Simulation summary

tetragonal Ga2Rh4CrAl in P4/mmm was studied in DFT-HSE06, where its electronic density of states near the Fermi level (within about 0.4 eV) equals 0.338 states/eV per atom and its largest local spin magnetic moment μ_spin equals 3.360 Bohr magnetons.
rhombohedral AgF2H in R-3m was studied in PET-MAD-S 1.6 (machine-learned potential), where its average volume per atom equals 13.8 Å³/atom.
Ta5WMo4 in P4/mmm was studied in EAM (force field), where its shear modulus (VRH average) equals 89.81 GPa, its Young's modulus (Voigt–Reuss–Hill average) equals 237.4 GPa, its elastic constant C11 equals 319.6 GPa, its elastic constant C12 equals 172.9 GPa, its elastic constant C13 equals 173.2 GPa and its elastic constant C33 equals 320.2 GPa.
Within DFT-r2SCAN, cubic Li9NSe3 in Pm-3m is found to have an average volume per atom of 14.1 Å³/atom.